DFT results

Task: estimate the LDA result for the (110) surface of PdNiIn2 (Fm-3m) (4.5 Å film).
Answer: work function 4.6 eV

Q: What does PBEsol give for the (11-20) face of MgTi2C (R-3m) (thickness t = 9.2 Å)?
A: The work function is 3.3 eV.

Q: What does HSE06 give for the neutral point defect V_Al (4-fold site) in RhZn2Al6 (P31m) (27-atom supercell)?
A: The density of states within about 0.4 eV of the Fermi level is 0.324 states/eV per atom.

Task: estimate the r²SCAN+D3(BJ) result for GaCl (C2/m).
Answer: hole mass (harmonic mean over directions) 0.161 m_e

Task: estimate the PET-OMAD-S (machine-learned potential) result for the point defect Cd_In (site 2 of 3) in Ba2Pd3AgIn4 (C222) (1 in every 12 substituted).
Answer: substitution energy 0.4 eV

Task: estimate the vdW-DF3-opt1 result for Ni3Al2ZnGa (C2/m).
Answer: density of states within about 0.4 eV of the Fermi level 0.478 states/eV per atom

Task: estimate the r2SCAN result for the neutral point defect V_Si in Fe6GeSi (P4/mmm) (32-atom supercell, referenced to the pure elements).
Answer: defect formation energy 2.8 eV

Task: estimate the r2SCAN result for the (110) face of ScZrZn2 (P4/mmm) (thickness t = 4.6 Å).
Answer: density of states within about 0.2 eV of the Fermi level 1.391 states/eV per atom

Task: estimate the SevenNet-l3i5 (machine-learned potential) result for Cd substituting for Tl in Tl2TeCl2Br4 (C2/m) (1 in 8).
Answer: substitution energy 0.1 eV

Task: estimate the r²SCAN+D3(BJ) result for a sheet of CuTeSeCl (P21/c) (1 layer).
Answer: ionization potential 5.4 eV

Task: estimate the PBEsol result for a (10-10) thin film of Mg3RhCu2In3 (thickness ≈ 13 Å, indices referred to the ordered cell).
Answer: density of states within about 0.2 eV of the Fermi level 0.384 states/eV per atom

Q: What does HSE06 give for the (100) face of eta-uranium(VI) oxide (thickness t = 13.0 Å)?
A: The electron affinity is 4.2 eV.

Q: What does PBEsol give for the (110) face of Pb2SeTe (P2/m) (thickness t = 11.5 Å)?
A: The electron affinity is 4.1 eV.

Q: What does optB88-vdW give for the (11-20) face of CoPt3 (R-3m) (thickness t = 8.2 Å)?
A: The net moment is 0.7 μB per atom.

Q: What does N12 give for Zr2Al (Cmcm)?
A: The density of states within about 0.4 eV of the Fermi level is 0.948 states/eV per atom.

Q: What does r2SCAN give for a neutral S-on-Se antisite in Lu4Se3S (Pm-3m) (32-atom cell, from the pure elements)?
A: The defect formation energy is -0.8 eV.

Q: What does PBEsol give for the (001) surface of Rh8Sn (I4/mmm) (7.7 Å film)?
A: The work function is 5.1 eV.

Task: estimate the r2SCAN result for the neutral point defect V_Rh in TaIrRh (P63/mmc) (36-atom supercell, referenced to the pure elements).
Answer: defect formation energy 0.9 eV

Q: What does PBEsol give for the (010) face of Ti5V3C2N2 (Cm) (thickness t = 6.8 Å)?
A: The net moment is 0.1 μB per atom.

Task: estimate the HSE12s result for the (11-20) surface of KCaBiI6 (P312) (11.8 Å film).
Answer: calculated band gap 2.7 eV

Q: What does r2SCAN give for the point defect Br_Se (site 2 of 2) in La8GeSe4S3 (R-3m) (25% Br-doped)?
A: The density of states within about 0.4 eV of the Fermi level is 0.467 states/eV per atom.

Q: What does r²SCAN+D3(BJ) give for the point defect Ge_As in BaTa2As2O11 (R-3m) (12.5% Ge-doped) (remark: doubtful: the cell's symmetry or starting geometry may have kept it from a lower structure)?
A: The largest spin moment on one atom is 0.478 μB.

Task: estimate the HSE12s result for the (100) face of HfMoN2 (Pnma) (thickness t = 8.1 Å).
Answer: calculated band gap 0.0 eV

Q: What does SevenNet-0+D3(BJ) (machine-learned potential) give for GaTeSiAs (P3m1) (remark: doubtful: it relaxed to a cell whose proportions differ from the given one's by over 8%)?
A: The energy of formation is -0.1 eV per atom.